crystal & space group & theory & result \\
\hline
AgPd(BF$_{4}$)F$_{2}$ & P1 & DFT (r2SCAN) & phonon frequency ω of the mode with the highest Raman intensity 563 cm⁻¹; strongest Raman peak area as % of total spectral area 27; scattering efficiency of the strongest Raman line 1700 ×10⁻⁹ per cm per sr; Raman efficiency (total) 6400 ×10⁻⁹ per cm per sr; directionally averaged high-frequency permittivity 2.93 \\
CoPtO$_{2}$ & R$\bar{3}$m & PBEsol+SOC & superconducting transition temperature for μ* = 0.10 0.00 K; superconducting transition temperature for μ* = 0.16 0.00 K \\